Simulation summary

Formula	System	Theory	Isotropic ¹⁴N hyperfine coupling a [MHz]	Axial ¹⁴N hyperfine coupling b (A∥ = a + 2b) [MHz]	Quadrupole coupling eQVzz/h of ¹⁴N [MHz]	Net spin on the atom (in its Voronoi cell) [electrons]
AlN	(S$_{N}$ + V$_{N}$) complex, charge -1, spin 1/2, about C1 symmetry, nucleus: N with 4 Al at 1.86 to 1.97 Å, 4.7 Å from the atom with the most spin	DD-PBE0 on HSE06 geometries	22.2	1.72	-0.43	0.041